* monoclinic P21/c HfO2 doped with 6.25% Si on the cation sites, clamped to the polar phase's (001) plane at +3% biaxial strain, in its own lowest orientation, one quasi-random Hf30Si2O64 cell: r2SCAN+rVV10 effective coordination number of Si 4.4, mean bond length of Si 1.723 Å, effective coordination number of Hf 6.4, mean bond length of Hf 2.121 Å, effective coordination number of O 3.0, mean bond length of O 2.077 Å
* monoclinic P21/c ZrO2 doped with 6.25% Si on the cation sites, clamped to the polar phase's (111) plane at 0% biaxial strain, in its own lowest orientation, one quasi-random Zr30Si2O64 cell: r2SCAN+rVV10 (remark: the monoclinic phase is strongly distorted) effective coordination number of Si 4.0, mean bond length of Si 1.666 Å, effective coordination number of Zr 6.1, mean bond length of Zr 2.125 Å, effective coordination number of O 2.9, mean bond length of O 2.072 Å